the first intermediate in the aqueous cleavage of the Si-As bond of Si(OH)3-AsH2 (a cluster model of arsenic-doped silicon) by F⁻, 3 further explicit waters, etchant at 1 mol/L, associative path; at this point: adduct by B3LYP-D4/C-PCM -> length of the Si–As bond to the leaving group 2.406 Å, length of the new Si-F bond 1.773 Å, bond angle between the newly attached and departing groups 87 °
bare Ru(0001) vs. methylated a-SiO<sub>2</sub> as a SiOCH model (2.8 nm⁻² Si-CH<sub>3</sub>, 1.4 nm⁻² OH), initial uptake of (ethylcyclopentadienyl)(pyrrolyl)ruthenium after the inhibitor (dimethylamino)trimethylsilane (100 Pa; a layer with a one-molecule gap in each cell wherever it stays, which leaves SiOCH with none), 10 Pa precursor partial pressure by transition-state theory on optB88-vdW//r2SCAN+rVV10 (no better than guessing on published processes) (remark: r2SCAN+rVV10 missed its lab check on sticking probabilities; first steps on ideal surfaces, not a film's selectivity; one patch of a glass that a learned potential made; the slab may have a lower form; this approach missed its lab check on selectivity; uptake on Ru(0001) may be too high) -> log10 of the Ru(0001)/SiOCH uptake rate ratio at 150 °C 10.0, log10 of the Ru(0001)/SiOCH uptake rate ratio at 250 °C 8.2, log10 of the Ru(0001)/SiOCH uptake rate ratio at 350 °C 7.0
the gas-phase reaction TiCl3(OtBu) → TiCl3 + OtBu by CCSD(T)//PBE0-D3(BJ) (remark: not checked against measurements) -> bond strength as the dissociation enthalpy at T = 298 K 428.7 kJ mol⁻¹
AlH<sub>2</sub>Cl(a) → AlH<sub>2</sub>(a) + Cl(a) on CoAl(110)-Al/Co by RPBE//rev-vdW-DF2 (remark: this method puts whole depositions too far uphill) -> reaction energy at infinite separation of the adsorbed species 0.76 eV
extra H atom at an interstitial site in a stack of monoclinic HfO<sub>2</sub>(001) between TaN(001) electrodes, 3.3 Å deep in the electrode from interface 1, areal density 7.5×10¹³ cm⁻² by HSE06 (remark: one site in one model; includes a wider rearrangement of the stack; not checked against measurements) -> defect formation energy at the electrode Fermi level, referenced to H<sub>2</sub> molecules 0.75 eV
NH<sub>3</sub>-assisted hydrolysis of the Si–O bond in the SiO<sub>2</sub> cluster model Si(OSiH<sub>3</sub>)<sub>2</sub>F-OSiH<sub>3</sub> in aqueous solution, associative attack at 1 molar etchant, with 3 more water molecules included explicitly by ωB97M-V/SMD//B3LYP-D4 (remark: this method missed its lab check) -> ΔE<sub>el</sub>(separated reactants → reactant complex) -40.3 kJ mol⁻¹, electronic energy of the first transition state (Si–O bond formation with hydrogen transfer) with respect to the isolated reactants -18.1 kJ mol⁻¹, ΔE<sub>el</sub> (separated reactants → INT1 adduct) -78.0 kJ mol⁻¹, E<sub>el</sub>(TS2, 2 H transfers) − E<sub>el</sub>(separated reactants) -14.8 kJ mol⁻¹, electronic energy of the addition intermediate Int2 relative to the separated-reactant asymptote -19.4 kJ mol⁻¹, electronic energy of INT3 (adduct) relative to the separated reactants -22.4 kJ mol⁻¹
bare Si(100), with buckled dimers (p(2×2)), Si atom (bonded to 2 F, and to 2 Si of the surface) of intact adsorbed SiF2, coverage 0.85 per nm² by r2SCAN on r2SCAN+rVV10 geometries -> Bader atomic charge q(Si) in the electronic ground state 1.62 e, Q<sub>Bader</sub> of Si (final state, incl. core-hole charge) 1.07 e, Bader electron gain ΔN of the adsorbate in response to core ionization (overestimates the transferred charge) 1.33
a-SiO<sub>2</sub> slab with 4.1 surface OH per nm², reaction O-H* + Mo(C6H6)2 → O-Mo(C6H6)(C6H6·H)* at a full inhibitor layer of bis(dimethylamino)dimethylsilane (bound by SiMe2(NMe2)2 + H* → SiC4H12N* + C2H7N; 2.1 per nm²), A = 1.45 nm² per cell by rev-vdW-DF2//r2SCAN+rVV10 (remark: not checked against measurements; a structure isn't fully relaxed; one patch of a glass that a learned potential made; the slab has a lower form) -> ΔE‡ relative to the separated reactants 1.85 eV, transition-state energy difference between the inhibited and uninhibited surfaces (inhibited − uninhibited, each at its best site) 1.84 eV, final-state energy with products adsorbed, relative to reactants at infinite separation 1.22 eV